harmonic transition-state theory on optB88-vdW//rev-vdW-DF2 run on reaction Mo((CH3)3CN)2(N(CH3)2)2(NH3)* → Mo((CH3)3CN)2(N(CH3)2)2* + NH3* on Mo/N-terminated β-Mo2N(001) (remark: the same calculation in rev-vdW-DF2 missed its lab check on barriers; the program warned about an electronic state) finished: log10 of the forward rate constant in s⁻¹ at 200 °C = 9.9, log10 of the forward rate constant in s⁻¹ at 300 °C = 10.7, log10 of the forward rate constant in s⁻¹ at 400 °C = 11.3, log10 of the reverse rate coefficient in s⁻¹ per surface site at 300 °C, for unit coverages of the reacting species = 0.6
harmonic transition-state theory on rev-vdW-DF2 run on SiBr₂N(CH₃)₂* → N(CH₃)₂* + SiBr₂* on Si-terminated Mo₃Si(110) (remark: this method missed its lab check on barriers) finished: log10 of the forward rate constant in s⁻¹ at 200 °C = 7.5, log10 of the forward rate constant in s⁻¹ at 300 °C = 8.6, log10 of the forward rate constant in s⁻¹ at 400 °C = 9.3, log10 of the reverse rate coefficient in s⁻¹ per surface site at 300 °C, for unit coverages of the reacting species = 10.3
harmonic transition-state theory on rev-vdW-DF2 run on dissociation of adsorbed cyclo[CH₂CHCHCHCHCH] into adsorbed C₆H₆ and H on the Mo(111) surface (remark: this method missed its lab check on barriers) finished: log10 of the forward rate constant in s⁻¹ at 200 °C = 11.8, log10 of the forward rate constant in s⁻¹ at 300 °C = 12.0, log10 of the forward rate constant in s⁻¹ at 400 °C = 12.2, log10 of the reverse rate coefficient in s⁻¹ per surface site at 300 °C, for unit coverages of the reacting species = 5.1
harmonic transition-state theory on RPBE//rev-vdW-DF2 run on CH₃C(C)NCHC(a) → CH₂C(C)NCHC(a) + H(a) on the Ni(111) facet finished: log10 of the forward rate constant in s⁻¹ at 200 °C = -4.3, log10 of the forward rate constant in s⁻¹ at 300 °C = -1.5, log10 of the forward rate constant in s⁻¹ at 400 °C = 0.5, log10 of the reverse rate coefficient in s⁻¹ per surface site at 300 °C, for unit coverages of the reacting species = 8.1
harmonic transition-state theory on RPBE//rev-vdW-DF2 run on the reaction SiH2N(C(CH3)(NCH(CH3)2))(CH(CH3)2)* → iPr-amd* + SiH2* on Co/Si-terminated CoSi(100), iPr-amd: N,N'-diisopropylacetamidinate finished: log10 of the forward rate constant in s⁻¹ at 200 °C = 10.4, log10 of the forward rate constant in s⁻¹ at 300 °C = 10.7, log10 of the forward rate constant in s⁻¹ at 400 °C = 10.9, log10 of the reverse rate coefficient in s⁻¹ per surface site at 300 °C, for unit coverages of the reacting species = 5.7
harmonic transition-state theory on rev-vdW-DF2 run on ε-TaN(101̄1) surface reaction Ta(CH₃)₃(NH₂)Cl₂(ad) + H(ad) → Ta(CH₃)₂(NH₂)Cl₂(ad) + CH₄(ad) (N termination) (remark: this method missed its lab check on barriers; a bond is so stretched that an adsorbate may be little more than its pieces; a pose with a barely broken bond is lower; the barrier may be far too high, as the path may not begin at the reactant's lowest pose; the path may not begin at the reactant's pose) finished: 200 °C forward rate constant per site at unit coverages, log10(k/s⁻¹) = -2.1, 300 °C forward rate constant per site at unit coverages, log10(k/s⁻¹) = 0.7, 400 °C forward rate constant per site at unit coverages, log10(k/s⁻¹) = 2.6
harmonic transition-state theory on RPBE//rev-vdW-DF2 run on the reaction CH3C(N)NCHO* + O* → CH3C(N)NCO* + OH* on Cu(111) finished: 200 °C forward rate constant per site at unit coverages, log10(k/s⁻¹) = -1.8, 300 °C forward rate constant per site at unit coverages, log10(k/s⁻¹) = 0.8, 400 °C forward rate constant per site at unit coverages, log10(k/s⁻¹) = 2.7, log10 of the reverse rate coefficient in s⁻¹ per surface site at 300 °C, for unit coverages of the reacting species = -4.8
harmonic transition-state theory on optB88-vdW//rev-vdW-DF2 run on reaction Ir(CH3C(O)CHC(CH2)O)* → Ir* + CH3C(O)CHC(CH2)O* on Si-terminated IrSi(011) (axes b < a < c) (remark: the same calculation in rev-vdW-DF2 missed its lab check on barriers; the surface itself rearranges; the barrier may be too low, as DFT didn't follow the whole path; DFT didn't follow the whole path) finished: log10 of the forward rate constant in s⁻¹ at 200 °C = 3.7, log10 of the forward rate constant in s⁻¹ at 300 °C = 5.3, log10 of the forward rate constant in s⁻¹ at 400 °C = 6.5, log10 of the reverse rate coefficient in s⁻¹ per surface site at 300 °C, for unit coverages of the reacting species = 5.9